Calculated properties

cubic SrAu4Sb (space group F-43m, No. 216) by r2SCAN => lowest ω_opt(Γ) (< 0 if imaginary) 29.67 1/cm
rhombohedral MgCd3SSe3 (space group R3m, No. 160), (0001)-plane biaxial strain: +2% by PBEsol => lowest ω_opt(Γ) (< 0 if imaginary) 29.76 1/cm
Sr3InO (space group Pm-3m), -2% biaxial strain in the (001) plane by AM05 (remark: doubtful) => E_strain 3.221 meV/atom
CuAu-type copper indium sulfide, (110)-plane biaxial strain: +1.5% by r2SCAN => E_strain 2.082 meV/atom, mean in-plane stress σ∥ (positive = tensile) 1.041 GPa